Computed values

monoclinic HfO2 (P21/c), W on Hf's site, net spin 2 μB at charge 0 and 3 μB at charge -1
functional: hybrid DFT (HSE06)
remark: such energies were too low in their lab check
vertical photoionization energy (electron release from charge -1): 2.20 eV

β-Si3N4, arsenic substitutional on nitrogen (AsN), N site in a shell of 3 Si, mean radius 1.74 Å, charge states 0 and -1 with net moments of 0 μB and 1 μB respectively
functional: DD-r2SCAN
remark: one charge is never the lowest (negative U); such values missed their lab check
vertical photoionization energy (electron release from charge -1): 3.17 eV
vertical emission energy if radiative (hole capture at charge -1): 3.78 eV